formula	symmetry	theory	birefringence	refractive index	observed
Nb6CaO16	Amm2, no. 38	r2SCANh, of the electrons alone, at long wavelengths	0.320	2.297	-
BiScO4	P2/c	r2SCAN, of the electrons alone, at long wavelengths	0.166	2.328	-
AlGeO3	P-31m, no. 162	r2SCANh, of the electrons alone, at long wavelengths	0.082	1.788	-
TaTl3O4	P63/m, no. 176	r2SCANh, of the electrons alone, at long wavelengths	0.116	1.987	-
AlAsO3	R-3, no. 148	PBE0, of the electrons alone, at long wavelengths	0.156	1.666	-
Bi2Te2O7	C2/m, no. 12	HSE06, of the electrons alone, at long wavelengths	0.362	2.042	-
BiN9	P-1, no. 2	r2SCANh, of the electrons alone, at long wavelengths	0.208	1.982	-
Zn3Al2Te6	C2	HSEsol, of the electrons alone, at long wavelengths	0.017	2.714	-
Sr2Ta2O7	C2/m	r2SCAN, of the electrons alone, at long wavelengths	0.078	1.758	-
Al2CO	R-3m	r2SCAN, of the electrons alone, at long wavelengths	0.131	2.320	Al2CO (hexagonal, P63mc): refractive index = 2.11 (at 589 nm, in the basal plane)
Ti2Pr2O5S2	I4/mmm, no. 139	r2SCANh, of the electrons alone, at long wavelengths	0.015	2.399	-
NbDyO4	I41/amd, no. 141	r2SCAN, of the electrons alone, at long wavelengths	0.151	1.947	-
Ti3Cd2O8	P63mc, no. 186	r2SCANh, of the electrons alone, at long wavelengths	0.304	2.179	-
Sc2GeO5	Amm2	r2SCAN, of the electrons alone, at long wavelengths	0.027	1.993	-
monoclinic ScBiO3	-	r2SCANh, of the electrons alone, at long wavelengths	0.097	2.227	-
ordered Ba0.5Sr0.5O	R-3m, no. 166	r2SCANh, of the electrons alone, at long wavelengths	0.002	1.895	-
Y3SbO7	Cmcm, no. 63	r2SCAN, of the electrons alone, at long wavelengths	0.007	1.981	-
ordered Sr0.2Ca0.8O	C2/m, no. 12	r2SCAN0, of the electrons alone, at long wavelengths	0.001	1.795	-
TiO2-II	Pbcn	r2SCANh, of the electrons alone, at long wavelengths	0.217	2.485	TiO2 (anatase, I41/amd): refractive index = 2.52 (powder, pigment); TiO2 (phase not stated): size of the birefringence = 0.287 (single crystal)
Sn3GeO5	P21, no. 4	r2SCANh, of the electrons alone, at long wavelengths	0.063	2.281	-
NbCaO4	P21/c, no. 14	HSE06, of the electrons alone, at long wavelengths	0.128	2.008	-
GaK3S3	P21/c, no. 14	r2SCAN, of the electrons alone, at long wavelengths	0.039	1.814	-
ordered Ge0.125Si0.875	P-43m, no. 215	r2SCANh, of the electrons alone, at long wavelengths	0.000	3.380	-
Ga2MgSiN4	Pmn21, no. 31	r2SCAN, of the electrons alone, at long wavelengths	0.023	2.164	-
HfZn2O4	P4122, no. 91	r2SCAN0, of the electrons alone, at long wavelengths	0.000	1.922	-
hexagonal InDyO3	-	r2SCAN, of the electrons alone, at long wavelengths	0.028	2.021	-
K3B6O10Cl	R3m, no. 160	r2SCANh, of the electrons alone, at long wavelengths	0.045	1.541	size of the birefringence = 0.0464 (single crystal, at 1064 nm, minimum deviation)
Al4B6O15	R3, no. 146	r2SCAN0, of the electrons alone, at long wavelengths	0.055	1.576	-
Na3Co2AlO6	C2/m	r2SCAN+U, of the electrons alone, at long wavelengths	0.393	2.026	-
zinc-blende ZnS	F-43m, no. 216	HSEsol, of the electrons alone, at long wavelengths	0.000	2.291	refractive index = 2.36 (zincblende, single crystal, n0); ZnS (wurtzite, P63mc): size of the birefringence = 0.004 (single crystal, at 1400 nm)
Sr2MgSb2	Cmc21	HSEsol, of the electrons alone, at long wavelengths	0.068	2.881	-
Sn3Ti2O10	Cmm2, no. 35	r2SCAN, of the electrons alone, at long wavelengths	0.161	2.244	-